1. a-InGaO (In:Ga = 1:5), O atom (bonded to 1 In and 2 Ga at 1.84 to 2.15 Å), pristine, quenched model 6: LAK on r2SCAN geometries (remark: such values missed their lab check; a learned potential made the glass) ¹⁷O QCC (C_Q) 5.31 MHz
2. Si0.5Ge0.5(100)-(2×1):Cl (one Cl per dimer atom), etch step (*Si)GeCl3 + *Ge-Cl → *Si + *Ge + GeCl4(g) (GeCl4 leaving, with a neighbour's Cl; once the site has reacted with 2 Cl2), at the Ge that starts bonded to Cl at 2.18, Cl at 2.18, Cl at 2.19, Cl at 2.78 and Si at 2.53 Å, whose 2.53 Å bond breaks, 1.22 nm² cell: RPBE//r2SCAN+rVV10 (remark: r2SCAN+rVV10 missed its lab check on desorption; includes the strain of a crowded layer; may include the relief of strain in an etched pit; one random arrangement of the alloy) reaction energy to separated products -3.10 eV, desorption energy E_des of the volatile product -0.69 eV
3. reaction Si3H8* → SiH3SiH2* + SiH3* on Si-terminated PtSi(011) (axes b < a < c) precovered with 15.8 Si per nm², 1.58 nm² of surface per periodic cell: optB88-vdW//rev-vdW-DF2 (remark: the same calculation in rev-vdW-DF2 missed its lab check on clean surfaces' barriers; the search may have missed a lower arrangement of the layer) intrinsic activation energy of the surface step, from the adsorbed reactant 1.03 eV, Ea,app (from the gas-phase reactant) 0.37 eV
4. diffusion of the Al vacancy along the coincidence interface of Al3Sc(111) with N-terminated wurtzite AlN(000-1), 4:13 heterointerface supercell, azimuthal angle 13.9°, misfit strain of 3.2% and 3.2% accommodated in AlN: DFT (r2SCAN) (remark: this method missed its lab check; an idealized interface) Em along [10-1] 0.93 eV, Em along [-12-1] 0.95 eV, minimum migration barrier over directions, relative to the bulk value -0.13 eV, migration barrier in the easiest direction minus the bulk's, plus the segregation energy -0.87 eV
5. hexagonal GaN, point defect Ag_Ga, charge +1, spin 3/2, about C3v symmetry, nucleus: Ga with 4 N at 1.93 to 1.95 Å, 3.24 Å from the atom with the most spin, mean of 6 alike: hybrid DFT (HSE06) (remark: the isotropic part lacks core polarization) principal value of A(⁶⁹Ga) closest to zero -23.4 MHz, ⁶⁹Ga A-tensor eigenvalue of intermediate magnitude -24.6 MHz, ⁶⁹Ga principal hyperfine coupling constant (largest in magnitude) -25.7 MHz
6. the reaction CH3CH(CH2)OH* → CH3C(CH2)OH* + H* on Pt(111): harmonic transition-state theory on optB88-vdW//rev-vdW-DF2 (remark: the same calculation in rev-vdW-DF2 missed its lab check on barriers) 200 °C forward rate constant, log10(k/s⁻¹) 11.0, 300 °C forward rate constant, log10(k/s⁻¹) 11.5, 400 °C forward rate constant, log10(k/s⁻¹) 11.8, log10(k_rev/s⁻¹) at 300 °C, per site at unit coverages 7.5
7. isolated Co(ads) at step B (triangular microfacet) of Au(111): RPBE step-foot site energy referenced to the terrace -0.558 eV
8. ordered Mg0.5Zn0.5O (space group Pmc21), point defect Ag_i, ordered phase of the alloy: G₀W₀@r2SCAN + r2SCAN relaxation energies (remark: a lower state may be missing; less sure for a partly filled d or f shell; an unsure finite-size correction; the host's gap may be too narrow; not converged with the cell's size; not checked against measurements) (2+/+) thermodynamic transition level above the valence band edge 0.19 eV